{"formula": "BaSr4O5", "sg": "C2/m", "xc": "DFT (r2SCAN)", "K/G": 1.66, "longitudinal speed of sound [km/s]": 5.51, "S-wave velocity V_S [km/s]": 3.18, "mean acoustic wave velocity [km/s]": 3.53, "Debye temperature θ_D [K]": 402, "minimal lattice thermal conductivity (k_min) [W m⁻¹ K⁻¹]": 0.96}
{"formula": "OsOF3", "sg": "Cmcm", "xc": "r²SCAN+rVV10 shifted to the HSE06 gap", "n (E ∥ a, λ = 589 nm)": 2.02, "index of refraction along b at a wavelength of 589 nm": 3.12, "refractive index n in the crystallographic c direction at λ = 589 nm": 4.58}
{"formula": "Y2MgZrO6", "sg": "P2_1/c", "xc": "DFT (r2SCAN)", "elastic tensor component C46 [GPa]": 6.7}
{"formula": "Mg3Si2O5(OH)4", "sg": "P31m", "xc": "r²SCAN+rVV10", "elastic tensor component C11 [GPa]": 240, "elastic tensor component C12 [GPa]": 86.5, "elastic tensor component C13 [GPa]": 17.5, "elastic tensor component C33 [GPa]": 91.6, "elastic tensor component C44 [GPa]": 10.7, "elastic tensor component C15 [GPa]": -2.0}
{"formula": "La4PtAsTe2", "sg": "P2/m", "xc": "r²SCAN+rVV10", "PDOS(E_F) of lanthanum 5d orbitals per eV per atom of La": 1.09, "PDOS(E_F) of lanthanum 4f orbitals per eV per atom of La": 0.091, "PDOS(E_F) of platinum 5d orbitals per eV per atom of Pt": 0.14, "PDOS(E_F) of arsenic 4s orbitals per eV per atom of As": 0.003, "PDOS(E_F) of arsenic 4p orbitals per eV per atom of As": 0.092, "PDOS(E_F) of tellurium 5s orbitals per eV per atom of Te": 0.012}
{"formula": "IrB", "sg": "P-6m2", "xc": "DFT (r2SCAN)", "lightness in the CIE L*a*b* color space": 77, "color coordinate a*": 2, "CIE b*": 4, "chroma C*": 4}
{"formula": "YRuZn", "sg": "Imma", "xc": "DFT (r2SCAN)", "G [GPa]": 40.3, "E-modulus [GPa]": 109, "Poisson ratio (ν)": 0.35, "mass density [g/cm3]": 7.91, "incompressibility K [GPa]": 119, "universal elastic anisotropy index": 1.6}
{"formula": "MnPtS4", "sg": "C2/m", "xc": "r²SCAN+rVV10", "calculated band-gap energy [eV]": 0.67}